Computed values

r2SCAN+rVV10 predicts that the reaction As-Se + H2 → As-H + H-Se of one molecule with one As-Se bond in amorphous As2Se3 (at one 2.45 Å bond picked as typical, with the attacked As bonded to 3 Se, and the leaving Se to 2 As at an angle of 85° to the bond, in the product) (remark: a learned potential made the glass) has a Bader charge of the attacked As of 0.65 e, a Bader charge of the leaving Se of -0.06 e, a Bader charge of the molecule's attacking H of -0.25 e and a Bader charge of the transferred H of -0.04 e.